Computed values

B3LYP-D4/C-PCM with no outer waters run on [Ce(C₂H₃O₃)(H₂O)₇]²⁺ in aqueous solution, dodecahedral, doublet, ligand bound by 1 carboxyl O, protonated at alcohol O; ligand, in any protonation state: glycolate finished: cerium–carboxyl oxygen bond length = 2.448 Å, min. Ce–water bond length = 2.561 Å, maximum Ce–O(water) bond length = 2.612 Å